formula & case & theory & remark & result \\
\hline
gas-phase silylation reaction Pt(CH$_{3}$)$_{2}$(CO)$_{2}$ + Si$_{2}$H$_{6}$ → Pt(SiH$_{3}$)(CH$_{3}$)(CO)$_{2}$ + SiH$_{3}$CH$_{3}$ & - & ωB97X-D3(BJ) & - & reaction entropy at 298 K and 1 bar -4.1 J/(mol K); zero-point contribution to the reaction enthalpy 1.7 kJ/mol \\
vapor-phase oxidative addition (OA) step RuH$_{2}$(PF$_{3}$)$_{3}$ + SiH$_{2}$Cl$_{2}$ → RuH$_{3}$(SiHCl$_{2}$)(PF$_{3}$)$_{3}$ & - & ωB97X-D3(BJ) & - & reaction entropy at 298 K and 1 bar -189.9 J/(mol K); zero-point contribution to the reaction enthalpy 5.2 kJ/mol \\
vapor-phase reaction Cp₂WH₂ + SiCl$_{4}$ ⟶ Cp₂W(H)Cl + SiHCl$_{3}$ & - & ωB97X-D3(BJ) & - & reaction entropy at 298 K and 1 bar 16.4 J/(mol K); zero-point contribution to the reaction enthalpy 2.9 kJ/mol \\
homogeneous gas reaction in which In(C$_{2}$H$_{5}$)Cl$_{2}$ and Zn(C$_{2}$H$_{5}$)$_{2}$ swap ligands to yield In(C$_{2}$H$_{5}$)$_{2}$Cl and Zn(C$_{2}$H$_{5}$)Cl & - & ωB97X-D3(BJ) & - & reaction entropy at 298 K and 1 bar -2.7 J/(mol K); zero-point contribution to the reaction enthalpy 1.7 kJ/mol \\
homogeneous gas reaction in which Co(CH$_{2}$CHCH$_{2}$)(CO)$_{3}$ and Al(C$_{2}$H$_{5}$)$_{3}$ swap ligands to yield Co(C$_{2}$H$_{5}$)(CO)$_{3}$ and Al(CH$_{2}$CHCH$_{2}$)(C$_{2}$H$_{5}$)$_{2}$ & - & ωB97X-D3(BJ) & - & reaction entropy at 298 K and 1 bar -1.3 J/(mol K); zero-point contribution to the reaction enthalpy 0.5 kJ/mol \\
gas-phase reaction Ru(Me-amd)3 + H2O → Ru(OH)(Me-amd)2 + HMe-amd & Me-amd: N,N'-dimethylacetamidinato & PBE0-D3(BJ) & not checked against measurements & reaction entropy at 298 K and 1 bar 64 J/(mol K) \\
gas-phase insertion Si(CH3)3(N(CH3)2) + GeH2 → CH3GeH2Si(CH3)2N(CH3)CH3 & - & ωB97X-D3(BJ) & - & reaction entropy at 298 K and 1 bar -150.7 J/(mol K); zero-point contribution to the reaction enthalpy 14.1 kJ/mol \\
gas-phase ligand exchange Co(acac)2 + SiH$_{2}$I$_{2}$ → Co(acac)I + SiH$_{2}$IOC(CH$_{3}$)(CHC(CH$_{3}$)(O)) & acac: acetylacetonate & ωB97X-D3(BJ) & - & reaction entropy at 298 K and 1 bar 18.7 J/(mol K); zero-point contribution to the reaction enthalpy 3.8 kJ/mol \\
gas-phase protolysis MoCp2Cl2 + N2H4 → Mo(NH2NH)CpCl2 + CpH & - & ωB97X-D3(BJ) & - & reaction entropy at 298 K and 1 bar 27.5 J/(mol K); zero-point contribution to the reaction enthalpy -6.9 kJ/mol \\
Al(CH$_{3}$O)$_{2}$Cl + CH$_{3}$OH → Al(CH$_{3}$O)$_{3}$ + HCl (gas-phase protonolysis) & - & ωB97X-D3(BJ) & - & reaction entropy at 298 K and 1 bar -18.0 J/(mol K); zero-point contribution to the reaction enthalpy -10.7 kJ/mol \\
gas-phase oxidative addition of Cl₂ to RhCl₃ to form RhCl₅ & - & ωB97X-D3(BJ) & a ground state's spin is unsure; the path may end in a higher isomer of the product & reaction entropy at 298 K and 1 bar -138.3 J/(mol K); zero-point contribution to the reaction enthalpy 3.9 kJ/mol \\
gas-phase ligand exchange NbH3Cp2 + Al(CH3)3 → NbH3(CH3)Cp + Al(CH3)2Cp & - & ωB97X-D3(BJ) & - & reaction entropy at 298 K and 1 bar 45.2 J/(mol K); zero-point contribution to the reaction enthalpy -10.9 kJ/mol \\